one-shot HSE06 on r2SCAN+rVV10 orbitals and geometries predicts that a free-standing (100) film of 6 cation layers cut from polar orthorhombic (Pca21) Hf0.5Zr0.5O2 (polar axis c, Hf and Zr in alternate planes, with 1 × (O replaced by 2 Cl) on each face per 26 Å² cell) (remark: not checked against measurements; the k-mesh can miss a band edge) has an electron affinity (from the bulk band edge, polarization's positive face) of 4.05 eV and an electron affinity (from the bulk band edge, polarization's negative face) of 4.37 eV.